When C15 CaPd₂ is calculated with PBE, the volume per atom is 20 Å3/atom.

We ran LDA on Ti4TaNb2Al9 (Pmmm) (+1% biaxial strain in the (010) plane) and found that its unit-cell edge length a is 5.609 angstrom, its length of lattice vector b is 5.525 angstrom, its lattice parameter c is 8.157 angstrom, its density is 5.262 g/cm^3, its mean NN distance is 2.760 angstrom and its shortest center-to-vertex distance in the Ti coordination polyhedron is 2.763 angstrom.

When La2TiFeO6 (R-3) (+1% biaxial strain in the (0001) plane) is calculated with PBEsol, the density of states within about 0.2 eV of the Fermi energy is 0.315 states/eV per atom, the degree of spin polarisation around EF is -100 %, the maximum local spin moment is 3.538 μ_B, the E(ε) − E(0) is 1.780 meV/atom and the average in-plane normal stress (+ tensile, − compressive) is 2.841 GPa.

We ran LDA on VPt₂Si₃ (Pmc2₁) ((001) biaxial strain, ε = +3%) and found that its volume per atom is 14 Å3/atom.

When AuAg (Pm-3m) is calculated with PBEsol (remark: doubtful), the mean Fermi velocity ⟨vF⟩ is 11.16 10⁵ m/s.

We ran LAK on RuPtNi₂Ge₄ (Pm) ((010) biaxial strain, ε = +1.5%) and found that its volume per atom is 15 Å3/atom.

When CuPt-ordered InGaSb₂ is calculated with PBE+D3(BJ), the volume per atom is 32 Å3/atom.

We ran PBEsol on Cd₂HgZnSe₄ (Cm) ((001) biaxial strain, ε = -2%) and found that its calculated E_gap is 0.0 eV.

When GaAlN₂ (P3m1) ((11-20) biaxial strain, ε = -0.75%) is calculated with PBE (remark: without LO-TO splitting), the highest-frequency Γ mode without LO–TO splitting is 696 cm⁻¹.

When CoCuTe₄ (P2₁/c) is calculated with PBEsol, the density of states within about 0.4 eV of the Fermi energy is 0.416 states/eV per atom.

We ran GFN1-xTB (tight binding) on In₄SbAs₃ (P-43m) and found that its volume per atom is 30 Å3/atom.

When CdZnTe₂ (P-4m2) (+0.8% [001] uniaxial strain) is calculated with PBE (remark: doubtful), the static dielectric constant ε0 is 13.